{"compound": "ZnBe2Se3", "space_group": "#9", "method": "GW (G0W0 from HSE06)", "computed band gap [eV]": 4.39}